When Ag₃NaO₂ (Ibam, No. 72) is calculated with evGW0 from r2SCAN, the lowest direct quasiparticle bandgap at the evGW₀ level is 2.09 eV.